Calculated properties

gaseous Cu(hfac)2⁺, triplet, cation of: bis(hexafluoroacetylacetonato)copper
functional: PBE0-D3(BJ)//ωB97X-D3(BJ)
remark: the singlet is spin-contaminated, so the true gap is probably about twice this; a ground state's spin is unsure
relative electronic energy of the singlet (triplet = 0): 0.04 eV

gaseous CoCp(CO)(NMe3), name: carbonyl(cyclopentadienyl)(trimethylamine)cobalt
functional: B2GP-PLYP-D3(BJ)//ωB97X-D3(BJ)
remark: a ground state's spin is unsure; spin-contaminated
relative electronic energy of the singlet (triplet = 0): -1.24 eV